First-principles data

At the DFT-HSE06 level, a Pt-on-Ga substitution (Pt(Ga)) in indium gallium zinc oxide InGaZnO4 [#10] (Ga and Zn ordered in rows, charge 0, spin 1/2, about Cs symmetry, nucleus: In with 6 O at 2.14 to 2.23 Å, 3.64 Å from the atom with the most spin, mean of 2 alike) (remark: the isotropic part lacks core polarization) shows an isotropic part of the ¹¹⁵In hyperfine interaction of -3.57 MHz and an anisotropic ¹¹⁵In hyperfine interaction constant b (A∥ = a + 2b) of 0.27 MHz. At the r2SCAN on HSE06 geometries level, Au at an interstitial site (Au(i)) in α-quartz SiO2 [#154] (charge +2, spin 1/2, about C2 symmetry, nucleus: Au with 2 O at 2.04 Å, part of the defect and with the most spin) (remark: transition-metal guests' couplings missed their lab check; the orbital term is left out, and may be large) shows a ¹⁹⁷Au isotropic hyperfine coupling constant of 394 MHz and a b(¹⁹⁷Au) (A∥ = A_iso + 2b) of 21.4 MHz.